Computed values

r2SCAN on r2SCAN+rVV10 geometries run on gaseous pentacarbonyliron (Fe(CO)5), O atom (bonded to C; the higher in binding energy of 2 such; one of 2 alike), isolated molecule finished: ground-state Bader charge of O = -1.13 e, Bader charge of O with the core hole (hole charge included) = -0.66 e
scalar-relativistic LDA run on free pair of neutral neon and zinc atoms, lowest electronic state found, relative to the separate atoms (remark: not checked against measurements) finished: interaction energy ΔE_int at 0.15 Å = 10095.4 eV, interaction energy ΔE_int at 0.2 Å = 5755.9 eV, interaction energy ΔE_int at 0.25 Å = 3653.0 eV, interaction energy ΔE_int at 0.3 Å = 2432.6 eV, interaction energy ΔE_int at 0.35 Å = 1634.6 eV, interaction energy ΔE_int at 0.4 Å = 1128.9 eV
LDA run on polar orthorhombic (Pca21) HfO2 with Ca on 3.12% of the cation sites and compensating vacancies on 1.56% of the O sites, (111) film at +2% biaxial strain, one quasi-random Hf31CaO63 cell, uniform polarization reversal with the polar and spacer layers swapping roles (remark: not checked against measurements; the band's highest image may be no saddle; another path to the same state is lower) finished: barrier height for polarization switching = 98.5 meV per formula unit
optB88-vdW//rev-vdW-DF2 run on CoCp2 adsorbed on Co/Si-terminated CoSi(100) (remark: the same calculation in rev-vdW-DF2 missed its lab check on binding energies) finished: Gibbs adsorption energy within the harmonic approximation at 200 °C and 10 Pa = 0.03 eV, Gibbs adsorption energy within the harmonic approximation at 300 °C and 10 Pa = 0.31 eV, Gibbs adsorption energy within the harmonic approximation at 400 °C and 10 Pa = 0.59 eV
HSE06-D3(BJ)//r2SCAN+rVV10 run on amorphous SiO2 with 4.1 OH per nm², reaction O-H* + SiMe2(NMe2)2 → O-SiMe2(NMe2)* + HNMe2 (first ligand exchange), 1.45 nm² cell (remark: r2SCAN+rVV10 missed its lab check on barriers; a higher saddle may lie on the way; one patch of a glass that a learned potential made; other bonds change too; the saddle covers only a later part of the step) finished: Ea,rev (from adsorbed products) = 1.06 eV, overall activation energy, largest rise from any state to a later one, with desorption included = 0.80 eV
DD-RSH-CAM run on 2H-WSe2, carbon substitutional on tungsten (C_W) (remark: a charge may not be stable) finished: highest stable charge state = 1 e, minimum stable charge q_min = -2 e
ωB97X-D3(BJ) run on gaseous BMe3(AsH3)⁺, doublet, cation of: (arsine)trimethylboron finished: highest Hirshfeld-integrated spin density on a single methyl ligand = 0.66, Hirshfeld spin population on the arsine ligand = 0.04
transition-state theory on RPBE with PBEsol's prefactor run on isolated Co adatom on Rh(111) (remark: the same calculation in r2SCAN+rVV10 missed its lab check on barriers; only a scale, as the barrier is under 3 kT) finished: hop frequency per pathway in the easiest direction at 400 °C = 2e+11 s⁻¹
PBE0-D3(BJ)//ωB97X-D3(BJ) run on gas-phase ligand-exchange reaction WOF4 + BH3 → WH(O)F3 + BH2F (remark: not checked against measurements) finished: 298 K reaction enthalpy = -18.4 kJ mol⁻¹
HSE06 (partly with r2SCAN force constants) + T-matrix and Boltzmann transport run on 3C-SiC (F-43m, No. 216), chlorine substitutional on carbon (Cl_C), charge +3, no free-carrier scattering, 1e20 defects/cm³ (remark: the same calculation in r2SCAN missed its lab check on dopants that give free carriers; the defect's scattering is probably a little low; may not be converged in the phonon mesh; from a small supercell, whose images affect the defect strongly) finished: κph at T = 200 K = 410 W/m-K, κph at T = 400 K = 202 W/m-K, κph at T = 600 K = 140 W/m-K
LAK on r2SCAN geometries run on amorphous multicomponent oxide with In, Ga and Zn cations in a mole ratio of 1:3:6, O atom (bonded to 1 Ga and 3 Zn; 2.81 Å from the defect) at an O vacancy (charge 0; the missing O was bonded to 1 Ga and 2 Zn; nearest metals Ga at 1.5 Å, Zn at 1.6 Å, Zn at 2.6 Å, Ga at 2.9 Å and Zn at 3.7 Å) (remark: such values missed their lab check; a learned potential made the glass; includes a lasting rearrangement of the glass; the sign means little, as η is near 1) finished: ¹⁷O NMR quadrupolar coupling parameter C_Q = 1.84 MHz
HSE06 run on H_i in amorphous Ga2O3, mean over sites (remark: a learned potential made the glass; not checked against measurements) finished: lowest barrier for a single proton hop to another O in the +1 charge state = 0.68 eV, lowest single-hop barrier from metal-bound H to hydroxyl, charge state -1 = 1.39 eV
optB88-vdW//r2SCAN+rVV10 run on bare TiN(100) slab, reaction [C4H7O]* + MoF6 → F* + [C4H7O]MoF5* at a full inhibitor layer of butanal (bound by butanal → C4H7O* + ½ H2; 5.6 per nm²), less one molecule per cell,, 1.78 nm² cell (remark: not checked against measurements) finished: E(adsorbed products) − E(separated reactants) = -2.11 eV
r2SCAN+rVV10 run on Y-doped wurtzite Al0.67Sc0.33N with Y on 16.7% of cation sites, stress-free, one quasi-random Al24Sc16Y8N48 cell finished: longitudinal acoustic velocity along c (open circuit) = 7.79 km s⁻¹
HSE06 run on beta-Si3N4, aluminum-vacancy pair (Al_Si–V_N), charge +1, spin 1/2, on the N site with 3 Si at a mean 1.73 Å, about Cs symmetry, nucleus: N with 3 Si at 1.69 to 1.76 Å, 1.69 Å from the atom with the most spin, mean of 2 alike, the higher in isotropic coupling's size of 2 such (remark: this charge is never the stable one) finished: integrated p spin density inside the atomic PAW sphere = 0.019 electrons
RPBE//rev-vdW-DF2 run on reaction Ni(dmap)2* + O* → Ni(CH3N(CH2)CH2CH(CH3)O)(dmap)* + OH* on Ni(111), dmap: 1-dimethylamino-2-propoxide finished: Ea relative to separately adsorbed reactants = 1.69 eV
r²SCAN run on substitutional Cl on Si sites at the (131) twin boundary in C54 TiSi2, 1.37 solute atoms per nm², with a the shortest axis and c the longest (remark: not checked against measurements) finished: E_seg (best site, relative to the matching site in bulk TiSi2, negative if bound) = -0.36 eV
r²SCAN run on CsCl-type NiAl Σ3 (111)[1-10] symmetric tilt boundary with P replacing Ni, 3.52 solute atoms per nm² finished: minimum P-Ni internuclear distance = 2.14 Å, minimum P-Al internuclear distance = 2.42 Å, phosphorus solute charge by Bader partitioning = -1.79 e, expansion normal to the boundary relative to the clean boundary = 0.12 Å
r²SCAN run on alpha-Al2O3 (R-3c), Rh on Al's site, net spin 1 μB at charge +1 and 0 μB at charge 0 (remark: such barriers missed their lab check, and real ones can be far lower) finished: Marcus barrier for hole capture in charge state 0 = 0.01 eV
r2SCAN on PBEsol geometries run on PdAl in the amorphous state, melt-quenched (remark: a learned potential made the glass) finished: approximate fractional Pd character of the projected DOS at εF = 83 %, approximate fractional Al character of the projected DOS at εF = 17 %
r2SCAN + T-matrix run on diamond cubic Si (Fd-3m), Cu on Si's site, charge -1 (remark: not checked against measurements; rough, as its electronic state depends on the k-points; sensitive to a small gap between the defect's levels) finished: phonon frequency at the scattering resonance = 2.4 THz
HSE06 on r2SCAN geometries run on amorphous multicomponent oxide with In, Ga and Zn cations in a mole ratio of 2:1:1, O atom (bonded to 1 In, 1 Ga and 1 Zn; 2.72 Å from the defect) at an O vacancy (charge +2; the missing O was bonded to 3 In and 1 Zn; nearest metals In at 2.1 Å, In at 2.4 Å, Zn at 2.5 Å, In at 2.8 Å and Zn at 3.1 Å) (remark: such values missed their lab check; a learned potential made the glass; includes a lasting rearrangement of the glass) finished: ¹⁷O NMR quadrupolar coupling parameter C_Q = 5.22 MHz
r²SCAN run on wz-AlN:Mg,Ta with 16.7% Mg and 8.33% Ta as percentages of all cation sites, (0001) film at +2% biaxial strain, one quasi-random Al36Mg8Ta4N48 cell, single domain (remark: not checked against measurements) finished: piezoelectric tensor element e33 = 2.29 C/m², piezoelectric tensor element e31 = -0.44 C/m², piezoelectric tensor element e15 = -0.13 C/m², piezoelectric stress constant e31,f of a clamped thin film = -1.52 C/m²
RPBE run on Ag (Fm-3m, No. 225), titanium-vacancy pair (Ti_Ag–V_Ag), in the lowest form on its migration path (remark: a rival form or path lies close; the same calculation in PBEsol missed its lab check) finished: relaxation volume = -5.1 Å³
HSE06 run on oxygen vacancy in amorphous indium–gallium–zinc oxide (In:Ga:Zn atomic ratio 2:1:3), mean over 3 sites with 1 In + 1 Ga + 2 Zn around the O site (remark: a learned potential made the glass; not checked against measurements; the RPA puts such levels lower in energy; leaves out sites that trap nothing; some of its traps are shallow in r2SCAN, and may ionise in a larger cell) finished: transition level (+2/0) below Ec = -0.43 eV
r²SCAN run on amorphous In-Ga-Zn oxide (In:Ga:Zn = 2:1:2), O atom (bonded to 2 In and 1 Ga; 3.20 Å from the defect) at interstitial H (charge -1; as a hydroxyl; nearest metals Zn at 2.6 Å, In at 2.7 Å, In at 2.7 Å, In at 2.8 Å and Zn at 3.0 Å) (remark: not checked against measurements; a learned potential made the glass; metals trap two of the electrons, and in HSE06 such forms are almost never as stable as charge +1; includes a lasting rearrangement of the glass; without the cell's charged background, about 0.2 eV higher per unit of positive charge; with the core hole its sign may differ) finished: initial-state O 1s core-level binding energy shift relative to the O average in the defect-free film = 0.05 eV, defect-induced initial-state shift in the O 1s binding energy of the same atom = 0.21 eV
r²SCAN run on wurtzite ZnO (P63mc, No. 186), copper-fluorine pair (Cu_Zn–F_O), charge +1, Cs symmetry, local vibrational mode: the 2nd highest of 2, in a phonon gap (remark: its lab check passed, but had no case like this) finished: wave number within the harmonic approximation = 289 cm^-1
rev-vdW-DF2 run on substitutional O atom in the top layer of Ta(110), O relaxes off the site (remark: metastable, as the impurity lies lower away from the site) finished: height of the oxygen atom over the uppermost atoms of the pristine surface = 0.13 Å, O displacement from the ideal lattice site = 1.71 Å, r(O–nearest Ta) = 2.06 Å, atoms-in-molecules (AIM) charge of oxygen = -1.27 e, maximum displacement of the host atoms = 0.48 Å
r²SCAN run on wurtzite GaN (P63mc, No. 186), chromium substitutional on gallium (Cr_Ga), charge +1, 2 unpaired electrons finished: on-site spring constant k_min of chromium in the most compliant direction = 22.1 eV/Å², Cr self-force constant in the principal direction of intermediate stiffness = 24.1 eV/Å², on-site spring constant k_max of chromium in the direction of greatest stiffness = 24.1 eV/Å²
detailed balance with unit sticking on optB88-vdW//rev-vdW-DF2 run on bromine adatom on the (321) surface of molybdenum (remark: the same calculation in rev-vdW-DF2 missed its lab check on binding energies) finished: log10 of the thermal desorption rate constant k_des in s⁻¹ at 200 °C = -30.6, log10 of the thermal desorption rate constant k_des in s⁻¹ at 300 °C = -22.8, log10 of the thermal desorption rate constant k_des in s⁻¹ at 400 °C = -17.3
scalar-relativistic ωB97M-V run on free pair of neutral technetium and cadmium atoms, lowest electronic state found, head-on collision, by centre-of-mass energy (remark: not checked against measurements) finished: distance of closest approach r0 at E = 1000 eV = 0.698 Å, distance of closest approach r0 at E = 3000 eV = 0.4983 Å
rev-vdW-DF2 run on decomposition of surface-bound NHN to surface-bound NH and nitrogen adatom on Ir(211) finished: TS bond distance of the cleaving N–N bond = 1.77 Å, absolute value of the transition-state imaginary frequency, frozen slab = 424 cm^-1, net Bader charge of the adsorbate at the transition state = -0.95 e, change in forward activation energy on including zero-point energy = -0.04 eV